crystal & symmetry & system & functional & remark & result \\
\hline
Mg$_{2}$O$_{8}$Pt$_{3}$ & C2/m & scandium on the magnesium site (Sc$_{\mathrm{Mg}}$) & r2SCAN with HSE06 band edges & - & E(+/0) - E$_{VBM}$ 2.01 eV; E$_{CBM}$ - E(+/0) 1.04 eV; E(0/−) - E$_{VBM}$ 2.21 eV; E$_{CBM}$ - E(0/−) 0.83 eV \\
kagome FeGe & - & (10-11) facet, top layer 2 Fe, then Ge & r2SCAN & - & work function Φ 4.01 eV \\
InP & - & complex formed by sulfur on the phosphorus site and a missing phosphorus atom (S$_{\mathrm{P}}$–v$_{\mathrm{P}}$) & HSE06 & shallow levels aren't counted & q$_{max}$ (most positive stable charge) 2 e \\
MgV6O15 & Cm & (201) surface, ending in O over V & r2SCAN & - & work function Φ 6.39 eV \\
CaO$_{4}$Se & Cmce & (110) facet, top layer O, then O and CaSe & r2SCAN & - & E$_{surf}$ 0.52 J m⁻² \\
DyI$_{3}$O$_{9}$ & P2$_{1}$/c & oxygen self-interstitial (O$_{\mathrm{i}}$), reservoirs: phases into which the host would decompose & r2SCAN with HSE06 band edges & - & energy of formation for net charge -2 with the electron chemical potential at the VBM 6.97 eV \\
theta-Al$_{2}$O$_{3}$ & - & complex formed by silicon on the aluminum site and a missing aluminum atom (Si$_{\mathrm{Al}}$–v$_{\mathrm{Al}}$) & HSE06 & the host may rearrange around Si_Al–v_Al(+2); the host may rearrange around Si_Al–v_Al(+1) & E(2+/+) - E$_{VBM}$ 0.11 eV; E$_{CBM}$ - E(2+/+) 6.46 eV \\
I$_{2}$O$_{6}$S & C2/c & hydrogen at an interstitial site (H$_{\mathrm{i}}$) & r2SCAN+rVV10 with HSE06 band edges & - & E(+/−) - E$_{VBM}$ 1.92 eV; E$_{CBM}$ - E(+/−) 1.16 eV \\